First-principles data

## TaV2B6 [R-3m]
GGA-PBE results
D(E) averaged from about 0.4 eV below to about 0.4 eV above E_F: 0.438 states/eV per atom
Voigt–Reuss–Hill shear modulus: 222.3 GPa
VRH Young's modulus: 530.0 GPa
highest Γ-point phonon frequency of the simulation cell: 905.4 cm-1
energy of mixing ΔE_mix (reference states: VB2 and TaB2, both in space group P6/mmm): 17.13 meV/atom
ν (Hill average): 0.192

## Ti3Zr [No. 44]
WC results
D(E) averaged from about 0.4 eV below to about 0.4 eV above E_F: 1.329 states/eV per atom

## Au3Cu [Pm-3m], (111) surface, 6.9 Å film
WC results
remark: doubtful
D(E) averaged from about 0.2 eV below to about 0.2 eV above E_F: 0.440 states/eV per atom

## GeSi2Sn [No. 160]
PET-OMAD-S (machine-learned potential) results
volume: 24 Å3/atom

## MoS4Ta [No. 187]
PBE+D3(BJ) results
unit cell dimension a: 3.229 Å
c-axis lattice parameter: 11.99 Å

## GaAl4Sb5 [Imm2]
RPBE results
theoretical maximum gap around the Fermi energy: 1.193 eV
theoretical energy of the lowest unoccupied state relative to the highest occupied state: 1.193 eV
expt.: Al0.8Ga0.2Sb (alloy, F-43m): band gap = 1.49 eV (300 K, cast ingot, p-type 8.6e17 to 2.8e18 cm-3, optical)

## potassium hexafluorosilicate, (110) thin film, about 12 Å thick, with H for the outermost F
r²SCAN results
electron affinity: 0.5 eV

## CoPd, (100) film, about 8 Å thick ({110} on the underlying cubic axes)
r²SCAN results
net spin moment: 1.2 Bohr magnetons per atom

## Al3As4In(010) surface [No. 8], 6.1 Å film
PET-OMat-S+D3(BJ) (machine-learned potential) results
surface energy σ: 0.9 J m-2

## AlCu2InO4 [No. 164], neutral Al-on-In antisite defect (Al_{In}), 32-atom cell
GGA-PBE results
theoretical maximum gap around the Fermi energy: 0.932 eV
theoretical energy of the lowest unoccupied state relative to the highest occupied state: 0.932 eV

## 9R lithium [No. 166]
GGA-PBEsol results
D(E) averaged from about 0.4 eV below to about 0.4 eV above E_F: 0.451 states/eV per atom

## HgMg3S3Se(11-20) surface [No. 156], 6.2 Å film
PET-OMAD-S (machine-learned potential) results
surface energy σ: 0.5 J m-2

## BiInS3 [No. 8]
PET-OMat-S+D3(BJ) (machine-learned potential) results
Voigt–Reuss–Hill shear modulus: 19.95 GPa
VRH Young's modulus: 51.02 GPa
highest Γ-point phonon frequency of the simulation cell: 321.1 cm-1
ν (Hill average): 0.279

## α-LiAlO2 [R-3m], Ge substituting for Al, under +1% of biaxial strain in the (0001) plane ({111} on the underlying cubic axes), 1 in 13
vdW-DF-C09 results
remark: doubtful: it includes the strain energy of another functional's geometry
ΔE_sub: 6.2 eV

## Ge3V [No. 223], neutral vanadium vacancy (Vac_{V}), 32-atom cell, Ge-rich
GGA-PBEsol results
defect formation energy: 1.5 eV

## AlCo3Pt2 [No. 10]
GGA-PBE results
formation enthalpy: -0.2 eV per atom